First-principles data

GGA-PBEsol predicts that a neutral Si vacancy defect (site 2 of 2) in ordered Si0.75Ge0.25O2 in C2 (supercell of 48 atoms) has a mean outward shift of the defect site's first shell of neighbours of -0.135 Å and a largest shift of a host atom of 0.631 Å.
r²SCAN gives a neutral Zr vacancy defect (site 3 of 4) in ordered Hf0.125Zr0.875N in C2/m (supercell of 32 atoms) a mean outward shift of the defect site's first shell of neighbours of 0.101 Å and a largest shift of a host atom of 0.142 Å.
GGA-PBEsol predicts that a neutral Mo-on-W antisite in WMoO6 in P4/n (32-atom cell) has a mean outward shift of the defect site's first shell of neighbours of -0.011 Å and a largest shift of a host atom of 0.018 Å.
GGA-PBE predicts that a neutral N vacancy in TaN in P-62m (36-atom cell) has a mean outward shift of the defect site's first shell of neighbours of -0.022 Å and a largest shift of a host atom of 0.109 Å.
GGA-PBE gives neutral antisite Mn on the Ni sublattice in MnNiTi2O6 in R3 (supercell of 40 atoms) a mean outward shift of the defect site's first shell of neighbours of 0.031 Å and a largest shift of a host atom of 0.038 Å.
r²SCAN gives a neutral Sr vacancy (6-fold site) in alpha-Sr3P2O8 in R-3m (52-atom cell) a mean outward shift of the defect site's first shell of neighbours of 0.063 Å and a largest shift of a host atom of 0.117 Å.
DFT-LDA predicts that a neutral N vacancy defect in wurtzite aluminum nitride in P6_3mc (supercell of 36 atoms) has a mean outward shift of the defect site's first shell of neighbours of -0.025 Å and a largest shift of a host atom of 0.036 Å.
GGA-PBEsol predicts that a neutral Ge-on-Te antisite (site 3 of 3) in PbGe3Te4 in Cm (24-atom cell) has a mean outward shift of the defect site's first shell of neighbours of -0.230 Å and a largest shift of a host atom of 0.301 Å.